Computed values

Calculations on Rh2CaSi2 [I4/mmm, No. 139] with r²SCAN+rVV10 yield an E_f of -1.04 eV atom⁻¹.
With r²SCAN, we obtain for ZnNb5Zr2 [R-3m, No. 166] an E_f of 0.02 eV atom⁻¹.
With PBE, we obtain for CaTaP2 [P63/mmc] an E_f of -0.92 eV atom⁻¹.
Calculations on GaNiCaGe [Cmcm, No. 63] with r²SCAN yield an E_f of -0.55 eV atom⁻¹.
With HSE06+D3, we obtain for Li3N2H4Br [C2, No. 5] an E_f of -0.78 eV atom⁻¹.
Calculations on CaCu5-type Cu5Y [P6/mmm, No. 191] with r²SCAN yield an E_f of -0.19 eV atom⁻¹.
Calculations on Ir2CaLi2 [I4/mmm, No. 139] with r²SCAN yield an E_f of 0.14 eV atom⁻¹.
With r²SCAN+rVV10, we obtain for Tl3TaO4 [P63/m] an E_f of -1.79 eV atom⁻¹.